Computed values

Task: estimate the PBEsol ΔSCF on r2SCAN+rVV10 geometries result for an S atom (bonded to H and C, and to Si of the surface) of intact adsorbed EtSH on dried amorphous SiO2, with strained, exposed Si and 1.4 free OH per nm² (coverage 0.69 per nm²) (remark: not checked against measurements; one small patch, and a learned potential made the glass; the surface is metastable, as it has a lower form; at best metastable, as a reacted form is lower).
Answer: binding-energy shift ΔEb of the S 2p3/2 photoelectron peak from that of S bound to H and C in gas-phase EtSH 1.62 eV

Q: What does RPBE//rev-vdW-DF2 give for CH3C(O)CC(CH3)O(ads) on Ir(211) (remark: the same calculation in rev-vdW-DF2 missed its lab check)?
A: The formation energy w.r.t. CH4(g) + H2O(g) + H2(g) is 5.46 eV.

Task: estimate the r2SCAN ΔSCF on r2SCAN+rVV10 geometries result for a Cl atom (bonded to Si of the surface; 1.7 Å above the adsorbate-free surface's top heavy atom; one of 2 alike) of reacted InCl3 (split into In (on Si) and 3 × Cl (on Si)) on bare Si(100) in the p(2×2) buckled-dimer reconstruction (coverage 0.85 per nm²) (remark: its lab check passed, but had no case like this; other products may be lower).
Answer: Cl 2p3/2 BE (vs. E_vac of the adsorbate-free surface, one-point calibration to experiment) 204.08 eV

Task: estimate the r2SCAN+rVV10 result for wurtzite ZnO with 16.7% Mg on the cation sublattice ((0001) film at +2% biaxial strain, one quasi-random Zn40Mg8O48 cell) (remark: not checked against measurements).
Answer: piezoelectric coupling coefficient kt^2 18.1 %

Q: What does r2SCAN + harmonic transition-state theory give for a Si dangling bond (backed by two Si and one O) near the interface of SiO2 on Si(001) (model 3) (0.7 Å into the Si from interface 2, total charge 0, reaction: Si• + H2 → Si-H + H) (remark: one path at one site in one model; the released atom ends up bonded, not free; only H's modes are counted; no tunnelling; the same calculation in HSE06 missed its lab check)?
A: The KIE (kH/kD) of the forward reaction at 125 °C is 4.7, the KIE (kH/kD) of the forward reaction at 400 °C is 2.9, the kinetic isotope effect on the reverse rate constant, kH/kD, at 125 °C is 3.7 and the kinetic isotope effect on the reverse rate constant, kH/kD, at 400 °C is 2.2.

Q: What does hybrid DFT (HSE06) give for interstitial O in amorphous In2O3 (at a site where it rests at charge 0 as a peroxide ion, with O bonded to In at 2.16 Å, In at 2.22 Å, and O bonded to In at 2.11 Å, In at 2.33 Å, In at 2.53 Å) (remark: a learned potential made the glass; not checked against measurements, and a related check on crystals missed; one site in one model)?
A: The trap level Et − Ev (2-/0) is 1.75 eV.

Q: What does DFT (r2SCAN) give for the 8 O atoms (those within 4 Å of the defect) at an O vacancy (charge +2; the missing O was bonded to 2 Ga and 1 Zn; nearest metals Ga at 1.8 Å, Ga at 2.0 Å, Zn at 2.3 Å, Zn at 3.0 Å and Zn at 3.7 Å) in InGaZnO4 in a low-density amorphous state at 5.24 g/cm³ (remark: not checked against measurements; a learned potential made the glass; includes a lasting rearrangement of the glass; without the cell's charged background, about 0.2 eV higher per unit of positive charge)?
A: The average initial-state O 1s BE shift vs. the same atoms in the defect-free cell is 0.10 eV.

Task: estimate the HSE06-D3(BJ)//r2SCAN+rVV10 result for the ligand transfer F* + Si(CH3)4 → CH3* + SiF(CH3)3, which hands CH3 to a top Al atom (originally bonded to 3 O and 3 F) on fluorinated α-Al2O3(0001) with 15.3×10¹⁴ F/cm² (1.37 nm² cell) (remark: not checked against measurements).
Answer: pre-reaction adsorption energy, negative for a bound state -0.37 eV and overall reaction energy for the lowest-energy surface structure found, separated reactants to separated products 1.24 eV

Task: estimate the DFT-PBEsol result for vacancy-compensated Lu-doped Pca2₁ Hf0.5Zr0.5O2, Lu on 6.25% of cation sites and vacancies on 1.56% of O sites (stress-free, one quasi-random Hf15Zr15Lu2O63 cell, uniform polarization reversal with oxygen crossing the cation planes, through Pbcm) (remark: not checked against measurements).
Answer: ferroelectric switching energy barrier 153.2 meV per formula unit, energy of the switched state relative to the initial state, with the dopant sites unchanged 2.9 meV per formula unit and spontaneous polarization Ps (half the switched charge along c) 66.3 μC/cm2

Task: estimate the RPBE result for the vacancy-titanium pair (V_Cu–Ti_Cu) in fcc copper (in the lowest form on its migration path) (remark: a rival form or path lies close; the same calculation in PBEsol missed its lab check).
Answer: lowest principal elastic dipole moment (positive sign: defect expands the lattice) -1.6 eV, P2, elastic dipole tensor eigenvalue with P1 ≤ P2 ≤ P3 (positive for expansion) 0.6 eV and elastic dipole tensor, max. principal value (> 0 for expansion) 1.6 eV

Q: What does G₀W₀@r2SCAN + r2SCAN relaxation energies give for Ag on C's site in 3C-SiC (F-43m) (remark: less sure for a partly filled d or f shell; not converged with the cell's size; not checked against measurements)?
A: The trap level Et − Ev (+/2+) is 1.71 eV.

Q: What does harmonic transition-state theory on RPBE//rev-vdW-DF2 give for SiBrI(ads) → SiBr(ads) + I(ads) on Si-terminated NbSi2(10-12) (remark: the saddle has no imaginary mode on a rigid slab; the surface itself rearranges)?
A: The log10 of the forward rate constant in s⁻¹ at 200 °C is 11.4, the log10 of the forward rate constant in s⁻¹ at 300 °C is 11.6, the log10 of the forward rate constant in s⁻¹ at 400 °C is 11.7 and the log10 of the reverse rate coefficient in s⁻¹ per surface site at 300 °C, for unit coverages of the reacting species is 3.5.